{"formula": "Si(100)-(2×1), with one Br on each dimer atom", "case": "one impact of a neutral 50 eV Ar atom, incident at 75° from the normal, on a line that passes 1.18 Å from Br 2.1 Å above the top and 0.66 Å from Br 2.1 Å above the top, slab at 0 K, depths below the host's highest atom, negative above it", "xc": "r2SCAN molecular dynamics", "remark": "one trajectory, not a mean", "ΔE_pot(t = 25.9 fs) [eV]": 0.03, "ΔE_pot(t = 30.1 fs) [eV]": 0.09, "ΔE_pot(t = 63.8 fs) [eV]": 1.35, "ΔE_pot(t = 79.4 fs) [eV]": 8.22, "ΔE_pot(t = 94.7 fs) [eV]": 1.13, "ΔE_pot(t = 129.8 fs) [eV]": 2.29}
{"formula": "B4 zinc oxide", "case": "N_O–Al_Zn, energetically preferred configuration in each charge state", "xc": "DD-r2SCAN", "remark": "not checked against measurements", "Ω_rel at q = 0 [Å³]": -3.2, "strain derivative of the formation energy in charge state 0 under tensile biaxial strain in the (001) plane [meV/%]": 33, "lowest slope of formation energy vs. tensile strain among defect orientations, uniaxial stress along [100], charge 0 [meV/%]": 8, "strain sensitivity of the defect formation energy under [100] uniaxial tensile stress, signed maximum over orientations (q = 0) [meV/%]": 11}